Computed values

[r²SCAN] Ag2Sn2Sr (P4/nmm): plasma frequency = 5.18 eV, rms Fermi velocity = 8.22 ×10⁵ m/s, resistivity times mean free path = 15.5 ×10⁻¹⁶ Ω m², lowest plasma frequency = 4.49 eV, highest plasma frequency = 5.49 eV, resistivity times mean free path along best axis = 13.7 ×10⁻¹⁶ Ω m²
[r²SCAN] YCoIn4Ga (P4/mmm): plasma frequency = 4.52 eV, rms Fermi velocity = 7.24 ×10⁵ m/s, resistivity times mean free path = 18.3 ×10⁻¹⁶ Ω m², lowest plasma frequency = 3.58 eV, highest plasma frequency = 4.93 eV, resistivity times mean free path along best axis = 15.7 ×10⁻¹⁶ Ω m²